Calculated properties

Within hybrid DFT (HSE06), monoclinic HgZnSeSO8 in Pm (remark: doubtful: it includes the strain energy of another functional's geometry) is found to have an E_mix (ref. HgZnSe2O8 and HgZnS2O8, both Pm) of -6.793 meV atom⁻¹.